Cs₂PoO₃ in P3̄ was studied in r2SCAN + spin-orbit coupling, where its band gap Eg including spin-orbit coupling (r2SCAN) equals 3.61 eV.

NOBr in P21/c was studied in r2SCAN + spin-orbit coupling, where its band gap Eg including spin-orbit coupling (r2SCAN) equals 1.53 eV.